Simulation summary

We ran TASK on r2SCAN geometries on monoclinic β-Ga$_2$O$_3$ (C2/m) with 4.17% of the Ga atoms replaced by P (1.6×10²¹ cm⁻³) (dopants: neutral and periodic, site neighbors: 4 O, lattice: undoped r2SCAN, site symmetry: m, SOC: off) (remark: not checked against measurements; another form is close in energy, and other methods may prefer it) and found that its theoretical mean energy of the P s level in the gap (above the valence band edge) is 2.85 eV, its theoretical bottom of the P s level in the gap (above the valence band edge) is 2.69 eV, its theoretical top of the P s level in the gap (above the valence band edge) is 2.90 eV, its filling of the P s level in the gap is 100 % and its share on P of the P s level in the gap is 35 %.